Relaxed structures from a DFT study of Mn on Ge's site at the 90° Shockley partial in Ge (Fd-3m)

They can include metastable forms and reference structures, such as a clean host or a free molecule. Learned potentials proposed many of the starting structures, and made any amorphous part.

The defect in the dipole's cell (Ge575Mn, charge +1, net moment 4 μB), relaxed in r2SCAN:
576
Lattice="19.6666 -19.7399 -0.006 21.9507 19.7399 -0.0039 0 0 16.0607" pbc="T T T"
Ge 17.173 -13.567 0.042
Ge 24.101 -13.562 0.04
Ge 19.487 -12.746 0.034
Ge 26.37 -12.692 0.03
Ge 12.452 -10.288 0.03
Ge 14.791 -9.454 -0.004
Ge 10.133 -6.043 0.047
Ge 32.068 6.044 0.044
Ge 34.401 6.945 0.043
Ge 27.417 9.457 -0.004
Ge 29.756 10.289 0.028
Ge 15.821 12.729 0.004
Ge 22.714 12.745 0.033
Ge 18.098 13.572 0.029
Ge 25.027 13.565 0.044
Ge 21.933 -16.859 0.096
Ge 17.273 -16.032 0.081
Ge 7.802 -6.947 0.052
Ge 10.122 -3.52 0.07
Ge 33.16 -2.997 0.088
Ge 5.278 -2.871 0.111
Ge 36.91 2.868 0.087
Ge 9.041 3.028 0.117
Ge 32.07 3.518 0.063
Ge 4.538 3.724 0.1
Ge 17.987 16.028 0.079
Ge 24.92 16.027 0.088
Ge 20.263 16.864 0.086
Ge 39.571 -0.418 0.155
Ge 2.583 0.419 0.194
Ge 37.183 0.399 0.188
Ge 4.939 -0.411 0.265
Ge 9.49 0.65 0.547
Ge 32.696 -0.625 0.562
Ge 11.867 0.666 1.491
Ge 30.334 -0.652 1.552
Ge 16.453 -0.414 1.765
Ge 18.816 0.412 1.829
Ge 25.726 0.427 1.81
Ge 29.775 -10.228 1.94
Ge 32.087 -7.092 1.936
Ge 25.225 -6.993 1.946
Ge 20.66 -6.166 1.945
Ge 27.525 -6.19 1.924
Ge 27.583 -3.752 1.893
Ge 20.772 -3.701 1.907
Ge 13.732 -3.63 1.899
Ge 29.891 -3.038 1.877
Ge 16.134 -2.865 1.894
Ge 23.102 -2.862 1.9
Ge 23.381 -0.406 1.85
Ge 19.105 2.867 1.89
Ge 26.068 2.875 1.907
Ge 12.31 3.048 1.864
Ge 21.438 3.706 1.902
Ge 28.466 3.652 1.92
Ge 14.623 3.755 1.877
Ge 14.681 6.197 1.919
Ge 21.549 6.17 1.942
Ge 16.98 7.004 1.935
Ge 10.121 7.099 1.94
Ge 12.433 10.234 1.945
Ge 20.655 -13.567 2.048
Ge 15.99 -12.75 2.045
Ge 22.95 -12.738 2.04
Ge 15.967 -10.275 2.008
Ge 22.912 -10.28 1.995
Ge 18.296 -9.458 1.995
Ge 11.288 -9.425 2.04
Ge 25.204 -9.439 1.984
Ge 18.331 -6.991 1.954
Ge 11.305 -6.914 2.043
Ge 34.356 -6.239 2.026
Ge 13.663 -6.117 1.958
Ge 28.541 6.133 1.968
Ge 7.849 6.254 2.049
Ge 30.902 6.922 2.04
Ge 23.879 6.994 1.953
Ge 30.919 9.431 2.039
Ge 16.998 9.455 1.971
Ge 23.912 9.461 1.994
Ge 19.293 10.285 1.989
Ge 26.241 10.279 2.008
Ge 19.251 12.744 2.031
Ge 26.217 12.753 2.046
Ge 21.546 13.57 2.043
Ge 18.468 -16.853 2.095
Ge 20.763 -16.026 2.093
Ge 13.664 -13.59 2.059
Ge 6.591 -6.147 2.065
Ge 34.29 -3.806 2.08
Ge 6.51 -3.672 2.104
Ge 36.516 -2.886 2.098
Ge 8.829 -2.77 2.117
Ge 33.373 2.776 2.108
Ge 5.688 2.893 2.118
Ge 35.694 3.674 2.088
Ge 7.911 3.823 2.112
Ge 21.432 16.03 2.087
Ge 23.727 16.855 2.1
Ge 1.451 -0.422 2.183
Ge 40.707 0.418 2.159
Ge 36.147 -0.433 2.267
Ge 6.054 0.442 2.294
Ge 8.433 -0.327 2.483
Ge 33.771 0.338 2.485
Ge 12.933 -0.312 3.575
Ge 29.277 0.321 3.623
Ge 15.333 0.424 3.75
Ge 26.879 -0.415 3.773
Ge 28.628 -9.446 3.949
Ge 28.63 -7.027 3.933
Ge 30.945 -6.322 3.931
Ge 24.113 -6.149 3.948
Ge 30.946 -3.921 3.902
Ge 17.282 -3.698 3.91
Ge 24.219 -3.688 3.91
Ge 19.64 -2.875 3.91
Ge 26.535 -2.863 3.889
Ge 12.561 -2.763 3.899
Ge 19.925 -0.418 3.852
Ge 22.274 0.428 3.863
Ge 29.647 2.775 3.909
Ge 15.674 2.873 3.878
Ge 22.566 2.883 3.912
Ge 17.992 3.697 3.899
Ge 24.924 3.71 3.919
Ge 11.259 3.93 3.897
Ge 18.095 6.16 3.94
Ge 11.263 6.331 3.935
Ge 13.579 7.034 3.933
Ge 19.493 -12.74 4.049
Ge 26.37 -12.692 4.045
Ge 12.454 -10.284 4.046
Ge 19.46 -10.276 4.008
Ge 26.337 -10.257 3.996
Ge 14.793 -9.45 4.011
Ge 21.771 -9.449 3.997
Ge 14.824 -6.965 3.971
Ge 21.803 -6.986 3.958
Ge 17.176 -6.166 3.956
Ge 25.031 6.176 3.961
Ge 20.407 6.992 3.953
Ge 27.382 6.98 3.978
Ge 13.58 9.453 3.953
Ge 20.438 9.454 3.992
Ge 27.415 9.462 4.015
Ge 15.871 10.265 3.988
Ge 22.749 10.281 4.005
Ge 29.755 10.292 4.046
Ge 15.837 12.701 4.032
Ge 22.714 12.745 4.045
Ge 18.107 13.566 4.046
Ge 21.932 -16.858 4.108
Ge 17.286 -16.023 4.098
Ge 17.181 -13.56 4.058
Ge 24.102 -13.561 4.054
Ge 7.801 -6.944 4.069
Ge 10.133 -6.042 4.063
Ge 10.122 -3.519 4.086
Ge 33.168 -3.018 4.108
Ge 5.278 -2.871 4.123
Ge 36.929 2.877 4.108
Ge 9.04 3.026 4.132
Ge 32.087 3.53 4.078
Ge 4.538 3.724 4.113
Ge 32.075 6.051 4.058
Ge 34.407 6.952 4.059
Ge 25.027 13.565 4.057
Ge 18.003 16.022 4.098
Ge 24.921 16.027 4.1
Ge 20.275 16.862 4.107
Ge 39.626 -0.415 4.191
Ge 2.58 0.419 4.196
Ge 37.274 0.417 4.243
Ge 4.936 -0.411 4.271
Ge 32.722 -0.644 4.555
Ge 9.487 0.649 4.563
Ge 30.359 -0.654 5.546
Ge 11.864 0.665 5.507
Ge 16.452 -0.413 5.786
Ge 25.776 0.422 5.809
Ge 32.089 -7.088 5.948
Ge 27.53 -6.184 5.936
Ge 20.777 -3.698 5.922
Ge 27.592 -3.743 5.902
Ge 13.731 -3.629 5.916
Ge 29.905 -3.037 5.888
Ge 16.133 -2.864 5.911
Ge 23.11 -2.857 5.913
Ge 23.413 -0.404 5.857
Ge 18.813 0.415 5.854
Ge 19.103 2.87 5.908
Ge 26.081 2.873 5.917
Ge 12.309 3.047 5.88
Ge 28.481 3.642 5.924
Ge 21.436 3.707 5.923
Ge 14.621 3.754 5.894
Ge 14.68 6.195 5.938
Ge 15.97 -10.272 6.023
Ge 22.916 -10.276 6.01
Ge 29.776 -10.227 5.953
Ge 18.299 -9.455 6.01
Ge 25.207 -9.434 5.998
Ge 18.334 -6.988 5.969
Ge 25.23 -6.988 5.96
Ge 20.664 -6.162 5.96
Ge 34.364 -6.249 6.04
Ge 13.663 -6.116 5.974
Ge 28.547 6.126 5.978
Ge 21.547 6.172 5.961
Ge 16.982 6.996 5.954
Ge 23.876 6.996 5.973
Ge 10.12 7.099 5.954
Ge 17.004 9.443 5.992
Ge 23.911 9.463 6.012
Ge 12.433 10.237 5.957
Ge 19.296 10.281 6.004
Ge 26.239 10.281 6.027
Ge 19.259 12.738 6.046
Ge 18.48 -16.849 6.113
Ge 20.772 -16.021 6.109
Ge 13.67 -13.587 6.075
Ge 20.661 -13.562 6.063
Ge 15.994 -12.747 6.06
Ge 22.955 -12.733 6.055
Ge 11.289 -9.423 6.055
Ge 11.304 -6.913 6.059
Ge 6.589 -6.144 6.08
Ge 34.303 -3.818 6.097
Ge 6.507 -3.669 6.12
Ge 36.526 -2.89 6.11
Ge 8.827 -2.769 6.132
Ge 33.384 2.774 6.119
Ge 5.685 2.893 6.133
Ge 35.703 3.677 6.105
Ge 7.909 3.822 6.127
Ge 7.848 6.254 6.064
Ge 30.906 6.922 6.055
Ge 30.92 9.432 6.054
Ge 26.214 12.755 6.063
Ge 21.553 13.567 6.059
Ge 21.443 16.025 6.104
Ge 23.736 16.854 6.116
Ge 1.483 -0.42 6.202
Ge 40.761 0.427 6.182
Ge 36.174 -0.434 6.276
Ge 6.044 0.44 6.308
Ge 8.427 -0.327 6.498
Ge 33.797 0.332 6.47
Ge 12.929 -0.312 7.591
Ge 29.32 0.328 7.642
Ge 26.916 -0.415 7.786
Ge 15.327 0.424 7.766
Ge 28.635 -7.023 7.946
Ge 30.95 -6.314 7.945
Ge 30.961 -3.911 7.916
Ge 17.286 -3.696 7.925
Ge 24.226 -3.684 7.923
Ge 19.646 -2.872 7.925
Ge 26.545 -2.859 7.902
Ge 12.559 -2.763 7.914
Ge 19.947 -0.416 7.867
Ge 22.308 0.424 7.879
Ge 29.663 2.782 7.921
Ge 15.672 2.872 7.894
Ge 22.576 2.882 7.927
Ge 17.989 3.697 7.918
Ge 24.937 3.702 7.934
Ge 11.258 3.931 7.912
Ge 13.577 7.039 7.949
Ge 19.463 -10.273 8.023
Ge 26.339 -10.255 8.01
Ge 14.794 -9.449 8.026
Ge 21.774 -9.446 8.012
Ge 28.631 -9.442 7.962
Ge 14.826 -6.964 7.986
Ge 21.807 -6.983 7.972
Ge 17.179 -6.165 7.971
Ge 24.118 -6.145 7.962
Ge 18.095 6.159 7.96
Ge 25.036 6.171 7.976
Ge 11.262 6.334 7.95
Ge 20.406 6.994 7.972
Ge 27.389 6.97 7.992
Ge 13.578 9.461 7.97
Ge 20.438 9.456 8.011
Ge 27.417 9.456 8.029
Ge 15.873 10.26 8.004
Ge 22.749 10.282 8.023
Ge 15.843 12.695 8.046
Ge 21.933 -16.857 8.127
Ge 17.294 -16.02 8.113
Ge 17.185 -13.557 8.073
Ge 24.103 -13.559 8.07
Ge 19.497 -12.737 8.065
Ge 26.371 -12.69 8.06
Ge 12.456 -10.282 8.061
Ge 7.8 -6.943 8.082
Ge 10.132 -6.042 8.078
Ge 10.12 -3.519 8.102
Ge 33.189 -3.023 8.119
Ge 5.278 -2.87 8.142
Ge 36.939 2.877 8.122
Ge 9.039 3.028 8.147
Ge 32.101 3.528 8.095
Ge 4.539 3.725 8.13
Ge 32.081 6.051 8.072
Ge 34.411 6.953 8.074
Ge 29.754 10.294 8.059
Ge 22.715 12.746 8.065
Ge 18.112 13.561 8.057
Ge 25.026 13.567 8.076
Ge 18.011 16.013 8.109
Ge 24.921 16.029 8.12
Ge 20.282 16.86 8.118
Ge 39.657 -0.415 8.19
Ge 2.583 0.42 8.225
Ge 37.322 0.42 8.234
Ge 4.938 -0.41 8.296
Ge 32.808 -0.636 8.566
Ge 9.483 0.65 8.578
Ge 11.861 0.666 9.522
Ge 30.435 -0.651 9.561
Ge 16.452 -0.413 9.796
Ge 25.828 0.414 9.839
Ge 27.534 -6.18 9.948
Ge 20.783 -3.697 9.936
Ge 27.601 -3.741 9.912
Ge 13.731 -3.629 9.93
Ge 29.912 -3.024 9.901
Ge 16.134 -2.864 9.925
Ge 23.119 -2.857 9.929
Ge 23.445 -0.406 9.882
Ge 18.814 0.413 9.862
Ge 19.105 2.868 9.922
Ge 26.097 2.87 9.936
Ge 12.307 3.048 9.895
Ge 28.498 3.63 9.946
Ge 21.438 3.707 9.935
Ge 14.62 3.755 9.908
Ge 15.969 -10.274 10.038
Ge 22.916 -10.276 10.026
Ge 29.775 -10.222 9.969
Ge 18.298 -9.457 10.025
Ge 25.209 -9.433 10.013
Ge 32.084 -7.072 9.971
Ge 18.335 -6.988 9.984
Ge 25.233 -6.986 9.974
Ge 20.666 -6.162 9.975
Ge 13.663 -6.116 9.988
Ge 28.553 6.119 9.995
Ge 14.68 6.197 9.952
Ge 21.549 6.171 9.975
Ge 16.98 7 9.972
Ge 23.879 6.995 9.986
Ge 10.121 7.102 9.97
Ge 17.002 9.449 10.012
Ge 23.912 9.462 10.026
Ge 12.43 10.247 9.976
Ge 19.295 10.284 10.023
Ge 26.241 10.28 10.04
Ge 18.474 -16.852 10.132
Ge 20.768 -16.023 10.127
Ge 13.668 -13.594 10.088
Ge 20.658 -13.564 10.08
Ge 15.993 -12.751 10.074
Ge 22.954 -12.734 10.071
Ge 11.29 -9.422 10.07
Ge 11.305 -6.912 10.073
Ge 34.368 -6.259 10.052
Ge 6.59 -6.146 10.097
Ge 34.294 -3.83 10.121
Ge 6.509 -3.671 10.137
Ge 36.526 -2.9 10.111
Ge 8.828 -2.769 10.149
Ge 33.399 2.719 10.114
Ge 5.687 2.895 10.149
Ge 35.7 3.665 10.117
Ge 7.91 3.825 10.143
Ge 7.849 6.257 10.08
Ge 30.907 6.928 10.063
Ge 30.921 9.435 10.065
Ge 19.254 12.742 10.066
Ge 26.216 12.754 10.078
Ge 21.549 13.569 10.077
Ge 21.438 16.028 10.124
Ge 23.731 16.856 10.136
Ge 1.466 -0.419 10.229
Ge 36.235 -0.437 10.244
Ge 40.733 0.421 10.214
Ge 6.049 0.442 10.328
Ge 8.429 -0.327 10.516
Ge 33.899 0.267 10.52
Ge 12.93 -0.312 11.604
Ge 29.438 0.295 11.72
Ge 26.978 -0.444 11.821
Ge 15.329 0.424 11.778
Ge 30.977 -3.851 11.943
Ge 17.286 -3.697 11.939
Ge 24.231 -3.687 11.939
Ge 19.646 -2.874 11.938
Ge 26.56 -2.879 11.926
Ge 12.56 -2.763 11.929
Ge 19.938 -0.418 11.874
Ge 22.294 0.425 11.878
Ge 29.69 2.773 11.944
Ge 15.673 2.872 11.908
Ge 22.575 2.882 11.938
Ge 17.991 3.696 11.931
Ge 24.936 3.704 11.943
Ge 11.258 3.932 11.928
Ge 19.459 -10.277 12.038
Ge 26.342 -10.248 12.026
Ge 14.795 -9.449 12.041
Ge 21.771 -9.45 12.028
Ge 28.636 -9.429 11.978
Ge 14.826 -6.964 12
Ge 21.807 -6.986 11.987
Ge 28.64 -7.005 11.963
Ge 30.952 -6.271 11.964
Ge 17.179 -6.166 11.986
Ge 24.12 -6.149 11.978
Ge 18.096 6.159 11.975
Ge 25.036 6.172 11.988
Ge 11.262 6.335 11.966
Ge 13.577 7.038 11.963
Ge 20.407 6.994 11.986
Ge 27.389 6.972 12.003
Ge 13.577 9.46 11.982
Ge 20.438 9.457 12.027
Ge 27.418 9.457 12.043
Ge 15.869 10.269 12.025
Ge 22.749 10.282 12.038
Ge 21.935 -16.856 12.143
Ge 17.279 -16.03 12.131
Ge 17.176 -13.566 12.089
Ge 24.104 -13.557 12.085
Ge 19.49 -12.743 12.081
Ge 26.374 -12.685 12.075
Ge 12.458 -10.281 12.075
Ge 7.801 -6.946 12.099
Ge 10.133 -6.043 12.094
Ge 10.121 -3.519 12.117
Ge 33.187 -2.862 12.057
Ge 36.92 2.861 12.138
Ge 32.114 3.541 12.079
Ge 4.541 3.727 12.146
Ge 32.082 6.059 12.074
Ge 34.41 6.955 12.085
Ge 29.756 10.29 12.075
Ge 15.832 12.71 12.072
Ge 22.714 12.746 12.079
Ge 18.104 13.569 12.079
Ge 25.027 13.566 12.091
Ge 17.994 16.024 12.127
Ge 24.92 16.028 12.135
Ge 20.27 16.861 12.139
Ge 5.278 -2.87 12.158
Ge 39.615 -0.417 12.234
Ge 2.582 0.42 12.242
Ge 9.04 3.028 12.162
Ge 4.938 -0.41 12.312
Ge 37.252 0.395 12.284
Mn 32.398 -0.488 12.378
Ge 9.487 0.65 12.594
Ge 11.864 0.667 13.537
Ge 30.373 -0.624 13.838
Ge 16.452 -0.414 13.81
Ge 25.792 0.415 13.822
Ge 27.592 -3.761 13.948
Ge 20.779 -3.701 13.949
Ge 13.731 -3.63 13.945
Ge 29.89 -3.018 13.947
Ge 16.134 -2.865 13.939
Ge 23.114 -2.862 13.941
Ge 23.421 -0.409 13.873
Ge 18.813 0.413 13.874
Ge 19.105 2.867 13.935
Ge 26.089 2.868 13.943
Ge 12.309 3.048 13.91
Ge 28.489 3.636 13.948
Ge 21.438 3.707 13.947
Ge 14.622 3.755 13.923
Ge 22.912 -10.281 14.041
Ge 29.774 -10.221 13.983
Ge 18.293 -9.462 14.04
Ge 25.203 -9.44 14.03
Ge 32.077 -7.076 13.974
Ge 18.332 -6.992 13.999
Ge 25.224 -6.996 13.993
Ge 20.662 -6.167 13.989
Ge 27.523 -6.194 13.973
Ge 13.663 -6.117 14.003
Ge 28.551 6.122 14.005
Ge 14.681 6.197 13.966
Ge 21.549 6.171 13.989
Ge 16.981 6.999 13.986
Ge 23.879 6.995 13.999
Ge 10.121 7.103 13.984
Ge 17.001 9.449 14.026
Ge 23.912 9.463 14.041
Ge 12.431 10.245 13.986
Ge 19.294 10.286 14.038
Ge 18.471 -16.854 14.146
Ge 20.766 -16.025 14.141
Ge 13.651 -13.606 14.102
Ge 20.655 -13.567 14.095
Ge 15.98 -12.761 14.09
Ge 22.951 -12.738 14.086
Ge 15.963 -10.281 14.053
Ge 11.29 -9.425 14.084
Ge 11.305 -6.914 14.088
Ge 34.335 -6.201 14.055
Ge 6.59 -6.146 14.111
Ge 34.253 -3.746 14.08
Ge 36.502 -2.884 14.133
Ge 33.334 2.755 14.138
Ge 35.672 3.648 14.129
Ge 7.849 6.257 14.095
Ge 30.91 6.917 14.079
Ge 30.922 9.428 14.082
Ge 26.241 10.28 14.054
Ge 19.252 12.744 14.081
Ge 26.216 12.753 14.092
Ge 21.548 13.568 14.092
Ge 21.434 16.027 14.137
Ge 6.51 -3.671 14.152
Ge 8.829 -2.769 14.163
Ge 1.466 -0.421 14.244
Ge 40.733 0.422 14.229
Ge 5.688 2.895 14.165
Ge 7.911 3.824 14.158
Ge 23.729 16.854 14.15
Ge 36.013 -0.45 14.262
Ge 6.05 0.442 14.342
Ge 33.529 0.272 14.436
Ge 8.431 -0.326 14.531
Ge 12.932 -0.313 15.619
Ge 29.173 0.341 15.747
Ge 15.331 0.424 15.793
Ge 26.526 -2.877 15.94
Ge 12.561 -2.763 15.944
Ge 19.938 -0.419 15.886
Ge 26.819 -0.425 15.852
Ge 22.294 0.424 15.89
Ge 15.674 2.872 15.922
Ge 17.991 3.695 15.945
Ge 11.26 3.933 15.942
Ge 26.337 -10.258 16.042
Ge 21.767 -9.453 16.043
Ge 28.628 -9.446 15.996
Ge 14.824 -6.967 16.015
Ge 21.8 -6.991 16.004
Ge 28.63 -7.029 15.982
Ge 30.945 -6.324 15.982
Ge 17.177 -6.168 16.001
Ge 24.109 -6.154 15.994
Ge 30.946 -3.924 15.957
Ge 17.284 -3.699 15.953
Ge 24.212 -3.694 15.959
Ge 19.644 -2.875 15.952
Ge 29.623 2.782 15.971
Ge 22.573 2.881 15.951
Ge 24.933 3.704 15.954
Ge 18.096 6.158 15.988
Ge 25.036 6.172 16.002
Ge 11.262 6.335 15.98
Ge 13.578 7.039 15.976
Ge 20.407 6.993 16
Ge 27.388 6.972 16.017
Ge 13.576 9.461 15.995
Ge 20.438 9.456 16.04
Ge 15.863 10.283 16.027
Ge 19.456 -10.281 16.053
Ge 22.749 10.281 16.052
